DFT results

N/Ti-terminated TiN(100) with adsorbed Ti(HF)(NH)F$_2$ was studied in rev-vdW-DF2 (remark: some starts fell apart, so it may be short-lived), where its Bader charge on the adsorbate (net) equals -0.61 e, its adsorption-induced work function change at a coverage of one adsorbate per 1.07 nm² equals 0.22 eV and its highest adsorbate normal-mode frequency (harmonic approximation) equals 3438 cm⁻¹.